DFT results

At the HSE06 hybrid DFT level, a complex of oxygen-site nitrogen and hafnium-site niobium in monoclinic HfO2 in P2_1/c, no. 14 (remark: the host may rearrange around N_O–Nb_Hf(+4); the host may rearrange around N_O(+3)) shows a binding energy (energy cost of separating the pair) for N_O^{•••} + Nb_Hf^{•} → (N_O-Nb_Hf)^{••••} of -0.38 eV.